Computed values

clean Rh(111), Cl atom (bonded to Mo) of intact adsorbed MoCl5, surface coverage 1.01 nm⁻² / PBEsol ΔSCF on r2SCAN+rVV10 geometries (remark: its lab check passed, but had no case like this; includes a rearrangement of the slab; a charge-transfer final state, so the main line may lie higher) / core-level Cl 2p3/2 binding energy (from the Fermi level, calibrated to one measured line): 197.47 eV
a-HfO$_{2}$ functionalized with OH at 6.7 groups/nm², Cl atom (in CH3Cl2Si; bonded to Si; one of 2 alike) of reacted SiMeCl3 (split into CH3Cl2Si (on O) and Cl (on Hf)), surface coverage 0.84 nm⁻² / HSE06 ΔSCF on r2SCAN+rVV10 geometries (remark: its lab check passed, but had no case like this; one small patch, and a learned potential made the glass; other products may be lower) / core-level Cl 2p3/2 binding energy (from the vacuum level of the adsorbate-free surface, calibrated to one measured line): 204.88 eV
hydroxylated bixbyite Y2O3(111), with 3.1 bridging OH per nm², Cl atom (bonded to 3 Y of the surface) of reacted HfCl4 (split into Cl3Hf (on O and Y) and Cl (on Y)), coverage 0.52 per nm² / HSE06 ΔSCF on r2SCAN+rVV10 geometries (remark: its lab check passed, but had no case like this; other products may be lower) / core-level Cl 2p3/2 binding energy (from the vacuum level of the adsorbate-free surface, calibrated to one measured line): 201.98 eV
hydroxylated wurtzite ZnO(0001), with 5.6 bridging OH per nm², Cl atom (in Cl2HSi; bonded to Si; Cl-Si 2.04 Å) of reacted SiHCl3 (split into Cl2HSi (on O) and Cl (on Zn)), coverage 0.92 per nm² / HSE06 ΔSCF on r2SCAN+rVV10 geometries (remark: its lab check passed, but had no case like this; the slab has an unscreened polarization field; the slab's own field lowers the top's lines by roughly 0.2 eV against the substrate's; other products may be lower) / core-level Cl 2p3/2 binding energy (from the vacuum level of the adsorbate-free surface, calibrated to one measured line): 203.42 eV
AlN(10-10), with one NH2 on each top Al and one H on each top N, Cl atom (bonded to Al) of intact adsorbed AlCl3, coverage 1.08 per nm² / PBEsol ΔSCF on r2SCAN+rVV10 geometries (remark: its lab check passed, but had no case like this) / core-level Cl 2p3/2 binding energy (from the vacuum level of the adsorbate-free surface, calibrated to one measured line): 202.23 eV
fluorinated rutile SnO2(110), with 4.7 terminal F and 4.7 bridging F per nm², Cl atom (in Cl2MoO2; bonded to Mo; one of 2 alike) of reacted MoO2Cl2 (turned into Cl2FMoO2 (with F from the slab, on F and Sn)), coverage 0.78 per nm² / r2SCAN ΔSCF on r2SCAN+rVV10 geometries (remark: its lab check passed, but had no case like this; other products may be lower) / core-level Cl 2p3/2 binding energy (from the vacuum level of the adsorbate-free surface, calibrated to one measured line): 204.64 eV
clean W(110), Cl atom (bonded to Zr, and to 3 W of the surface) of intact adsorbed ZrCl4, surface coverage 0.88 nm⁻² / RPBE ΔSCF on r2SCAN+rVV10 geometries (remark: its lab check passed, but had no case like this; partly dissociated, with a bond stretched by over 18%) / core-level Cl 2p3/2 binding energy (from the Fermi level, calibrated to one measured line): 199.68 eV
p(2×2)-O/Ir(111) (0.25 ML, fcc hollow), Cl atom (bonded to Ir of the surface) of reacted SOCl2 (split into ClOS (on Ir and O) and Cl (on Ir)), surface coverage 0.98 nm⁻² / PBEsol ΔSCF on r2SCAN+rVV10 geometries (remark: other products may be lower) / core-level Cl 2p3/2 binding energy (from the Fermi level, calibrated to one measured line): 197.69 eV
clean (001)-oriented C54 TiSi$_{2}$ surface, Cl atom (in Cl3W; bonded to W) of reacted WCl6 (split into Cl3W (on Si and Ti) and 3 × Cl (on Ti)), surface coverage 0.64 nm⁻² / PBEsol ΔSCF on r2SCAN+rVV10 geometries (remark: its lab check passed, but had no case like this; the thin slab distorts; the surface is metastable, as it has a lower form; other products may be lower; a charge-transfer final state, so the main line may lie higher) / core-level Cl 2p3/2 binding energy (from the Fermi level, calibrated to one measured line): 197.88 eV
H:Si$_{0.5}$Ge$_{0.5}$(100)-(2×1) with both atoms of every dimer singly H-terminated, Cl atom (in Cl3Zr; bonded to Zr; one of 3 alike) of the adsorbed product of the step Si-H* + ZrCl4 → Si-ZrCl3* + HCl, surface coverage 0.82 nm⁻² / HSE06 ΔSCF on r2SCAN+rVV10 geometries (remark: its lab check passed, but had no case like this; one random arrangement of the alloy; the product may have lower forms) / core-level Cl 2p3/2 binding energy (from the vacuum level of the adsorbate-free surface, calibrated to one measured line): 204.01 eV
bare Ta(110), Cl atom (bonded to 3 Ta of the surface) of the adsorbed product of the step SiH2Cl2 → SiH2Cl* + Cl*, coverage 0.81 per nm² / RPBE ΔSCF on r2SCAN+rVV10 geometries (remark: its lab check passed, but had no case like this; the product may have lower forms) / core-level Cl 2p3/2 binding energy (from the Fermi level, calibrated to one measured line): 199.74 eV
amorphous Al$_{2}$O$_{3}$ bearing 7.2 fluorine atoms per square nanometer, Cl atom (bonded to Cl, and to Al of the surface) of intact adsorbed Cl2, surface coverage 0.90 nm⁻² / PBEsol ΔSCF on r2SCAN+rVV10 geometries (remark: its lab check passed, but had no case like this; one small patch, and a learned potential made the glass; the surface is metastable, as it has a lower form; less sure, as electrons probably drifted into a level that the hole pulls down) / core-level Cl 2p3/2 binding energy (from the vacuum level of the adsorbate-free surface, calibrated to one measured line): 207.69 eV